Computed values

W4MnSi2 (C2/c); r2SCAN meta-GGA; magnetization M: 0.0 μB/atom
ScZr3N5 (Cmcm); r2SCAN meta-GGA; ρ: 5.93 g/cc; energy relative to competing phases: 27 meV/atom; atomisation energy per atom: 6.87 eV per atom
VS (#59); HSE06 hybrid DFT; calculated minimum direct band gap: 2.42 eV
PbGa4NaSb3 (#215); r²SCAN+rVV10; ρ: 5.81 g/cc; energy relative to competing phases: 111 meV/atom; atomisation energy per atom: 2.87 eV per atom; DOS(EF): 0.01 per eV per atom
HfScSi (#129); r2SCAN meta-GGA; calculated electronic band gap: 0.0 eV
Ti3B5C (#189); r2SCAN meta-GGA; ΔHf: -0.9 eV per atom
BaIr2O5 (Imma); r²SCANh; mean atomic volume: 13 Å^3/atom
Co2BiYSe5 (#63); r²SCAN+rVV10; magnetization M: 0.0 μB/atom
SmNaS2(10-17) slab (#166); r2SCAN meta-GGA; surface energy: 0.5 J/m²
Hf3O4H4 (#12); r2SCAN meta-GGA; magnetization M: 0.0 μB/atom
ZnBeP2 (#29); r2SCAN meta-GGA; ρ: 3.49 g/cc; energy relative to competing phases: 114 meV/atom; atomisation energy per atom: 3.23 eV per atom
Hf6FeAl2 (P-62m); r2SCAN meta-GGA; stabilisation energy of spiral magnetic order with respect to the lowest-energy collinear order: 0.0 meV per magnetic atom; magnitude of the spin-spiral wave vector q: 0 ° per nm; canting angle from collinear alignment of the spin spiral's closest spins that rotate relative to each other: 0.00 deg
Bi2AgTe4 (#164); r²SCAN+rVV10; magnetization M: 0.0 μB/atom
MoZrBa2O6 (#139), u: 2.7, j: 0.32, bands: r2scan, kelvin: 600; r²SCAN+DMFT on the frontier bands at 600 K with U = 2.7 eV and J = 0.32 eV; instantaneous local magnetic moment along one axis from DMFT on the frontier bands: 1.97 μB
CuSi3 (Pmma); r2SCAN meta-GGA; mean atomic volume: 18 Å^3/atom
Pt3Ge7Ru4O21 (Cmc21), no spin; r2SCAN meta-GGA; ρ: 8.56 g/cc; atomisation energy per atom: 4.92 eV per atom; DOS(EF): 0.114 per eV per atom
GaCo4Mn2 (#38); r2SCAN meta-GGA; ΔHf: -0.2 eV per atom
ZrNiSe5 (#139); r²SCAN+rVV10; magnetization M: 0.0 μB/atom
IrHf3C2(20-21) slab (#194); r2SCAN meta-GGA; surface energy: 2.0 J/m²
RuPtCu2O5 (#2); r²SCAN+U; mean atomic volume: 11 Å^3/atom
CoYGe2 (#63); the RPA on formation and cohesion (on r²SCAN's orbitals) (remark: from ferromagnetic hcp Co); formation energy in the random phase approximation: -0.64 eV per atom
IrMgBa2O6 (#225); r2SCAN meta-GGA; rigidity modulus: 80 GPa; Young modulus: 201 GPa
Ti5Fe2SiC5 (P4/mmm); r2SCAN meta-GGA; calculated electronic band gap: 0.0 eV
VGdB4 (#191); r2SCAN meta-GGA (remark: the magnetic order is undecided); maximum atomic magnetic moment μ_max: 7.01 μB; magnetisation μ0M: 0.00 T; absolute DOS spin polarization at EF: 0.00 %; ferromagnetic stabilization energy relative to the lowest competing magnetic order: 0.0 meV per magnetic atom